DFT results

## RuB in P-6m2, (11-22) surface
r2SCAN results
specific surface energy: 2.89 J m-2